- Hf2NiPt (Amm2, orthorhombic): SevenNet-0 (machine-learned potential) (remark: without LO-TO splitting) highest-frequency Γ mode without LO–TO splitting 193 cm^-1
- AlBrHgS (Cm, monoclinic): MACE-MPA-0 (machine-learned potential) (remark: doubtful: it relaxed to a cell whose proportions differ from the given one's by over 8%; without LO-TO splitting) highest-frequency Γ mode without LO–TO splitting 484 cm^-1